First-principles data

Compound; System; Functional; Remark; Free-surface segregation energy in iridium, solute on the Ir fracture surface, referenced to a bulk substitutional site (negative if bound) [eV]
Zn at the coincidence heterointerface of Ir(111) on Si-terminated 3C-SiC(111); one solute atom per 0.77 nm², matched at 4:3 surface cells, rotated by 30°, SiC strained by 1.9% and 1.9%; r2SCAN; "not checked against measurements; an idealized interface, with no sites tried inside the SiC; the conductor would break within itself first"; -0.60